DFT results

Formula & Space group & System & Method & Remark & Result \\
\hline
SrFeCoSi$_2$(100) surface & I$\bar{4}$m2 & 5.9 Å slab & r2SCAN & doubtful & WF 3.50 eV \\
zinc germanium diphosphide & C2 & - & MACE-MPA-0 (machine-learned potential) & - & G$_H$ 31.98 GPa; VRH Young's modulus 83.34 GPa; stiffness matrix element C11 111.8 GPa; stiffness matrix element C12 40.81 GPa; stiffness matrix element C13 56.65 GPa; stiffness matrix element C33 102.9 GPa \\
BaZnIn3 & I4mm & (100) surface, 7.1 Å film & r²SCAN+rVV10 & doubtful & density of states within about 0.2 eV of the Fermi energy 0.645 states/eV per atom \\
Ti2SiAs3 & P-4m2 & neutral As vacancy (8-fold site), 48-atom cell, from the pure elements & HSE06 & doubtful: it includes the strain energy of another functional's geometry & formation energy E$_f$ 1.70 eV \\
YCoGa & P31m & Al substituting for Ga, 1 in 9 & PBEsol & doubtful: the cells may differ in a second way, such as a distortion that only some of them made, so their differences needn't come from the stated change & ΔE$_{sub}$ 0.03 eV \\
InGaAlP$_3$ & Cc & - & HISS & - & theoretical smallest valence-to-conduction band gap at the same k-point 2.942 eV; hole eff. mass (directional harmonic avg.) 0.273 m_0 \\
Ti$_3$Zn$_2$N & P4$_1$32 & neutral Zn-site vacancy, 24-atom host supercell, chemical potentials taken from the elemental phases & r2SCAN & - & formation energy E$_f$ 2.39 eV \\
PtAg$_5$ & - & (10$\bar{1}$0)-oriented film, t$_{film}$ ≈ 13 Å, surface ∥ parent {11-20}_hex, Au replacing the outermost Ag & HSE06 & - & theoretical VBM–CBM gap 0.00 eV \\
BaCuBiAs & P4/nmm & - & SevenNet-0 (machine-learned potential) & - & ΔE$_f$ -0.59 eV/atom \\
LaPdZnGe2 & I-4m2 & - & vdW-DF-cx & - & density of states within about 0.4 eV of the Fermi energy 0.266 states/eV per atom \\
Mg$_6$IrZn & I4/mmm & Sn on the Zn site, substituted fraction x = 1/9 & HSE12s & - & density of states within about 0.4 eV of the Fermi energy 0.270 states/eV per atom \\
La$_6$Ir$_2$PtNi & R3 & Cu on the Pt site, substituted fraction x = 1/4 & HSE06 & doubtful: it includes the strain energy of another functional's geometry & ΔE$_{sub}$ 2.42 eV \\
Pt$_8$In(100) surface & I4/mmm & 12.6 Å slab & PBEsol & - & WF 5.30 eV \\
LaPd$_3$In$_2$ & P6$_3$/mmc & neutral In-site vacancy, cell size N$_{atoms}$ = 36 & r2SCAN & - & average outward relaxation of the first-neighbor shell around the defect -0.074 Å; displacement d$_{max}$ of the most displaced host atom 0.488 Å \\
Pt$_2$Pd$_5$(001) surface & C2/m & 18.2 Å slab & r²SCAN+SOC & doubtful: it includes the strain energy of another functional's geometry & surface energy σ 1.85 J/m2 \\
V$_{10}$Ge$_7$ & P$\bar{3}$1m & neutral Ge self-interstitial, in the vanadium-rich limit, using a cell of 34 atoms & PET-OMat-S (machine-learned potential) & - & formation energy E$_f$ 1.61 eV \\